[harmonic transition-state theory on optB88-vdW//rev-vdW-DF2] HCOOH* dissociation to CHOH* + O* on CH2CHCHCH2/Mo(110) with 1.8 CH2CHCHCH2 species/nm², 1.12 nm² of surface per periodic cell (remark: the same calculation in rev-vdW-DF2 missed its lab check on clean surfaces' barriers; the layer has a lower arrangement that the search missed; the barrier may be too high, as the path starts above the reactants' lowest state; any barrier to entering the layer is left out): log10 of the reactive uptake coefficient at 300 °C, excluding site blocking by the layer = 0.0